[r2SCAN+rVV10] hydrogenated amorphous silicon carbonitride (SiCN:H) with 21% H (modelled as Si46N32C26H28), one HF molecule (remark: not checked against measurements; the glass is a bond-switching model; for the intact gas, which may also react with the glass; may be too low, as a cell with no path isn't counted; in some cells the gas reacts beyond the saddle, or one of the path's saddles is unconfirmed, so the barrier may be too low): median permeation barrier over 3 cells (highest point on the lowest-barrier path through the glass, relative to the free gas) = 0.33 eV, activation energy for permeation with ZPE correction (peak of the most favourable route through the glass, measured from the free gas, median across 3 cells) = 0.39 eV, energy barrier for diffusion along the easiest path through the glass (highest point minus lowest-energy site, median of 3 supercells) = 1.11 eV, ZPE-corrected diffusion barrier (highest point on the lowest-barrier path through the glass, relative to the most stable site, median of 3 cells) = 1.10 eV
[r²SCAN] extra Mo atom in organosilicate low-k glass (SiCOH) with one methyl group bonded to each Si, q = +2, average of the lowest-energy sites of the cells (remark: this method missed its lab check; the glass is a bond-switching model): nearest-neighbor distance of Mo = 2.15 Å
[ωB97M-V//ωB97X-D3(BJ)] gaseous FeBr(CO)4, name: bromotetracarbonyliron: contribution of iron 3d atomic orbitals to the molecular orbital that loses an electron on vertical ionization = 64 %, contribution of bromine 4p atomic orbitals to the molecular orbital that loses an electron on vertical ionization = 11 %, contribution of carbon 2p atomic orbitals to the molecular orbital that loses an electron on vertical ionization = 9 %, contribution of carbon 2s atomic orbitals to the molecular orbital that loses an electron on vertical ionization = 8 %, contribution of oxygen 2p atomic orbitals to the molecular orbital that loses an electron on vertical ionization = 4 %, hole-orbital RMS radius (vertical ionisation) = 1.5 Å
[RPBE//rev-vdW-DF2] SiCl2CH3 adsorbed on Si-terminated ZrSi2(021) (axes c < a < b) (remark: the same calculation in rev-vdW-DF2 missed its lab check): E_f (vs. CH₄(g), SiH₄(g), HCl(g), H₂(g)) = -1.46 eV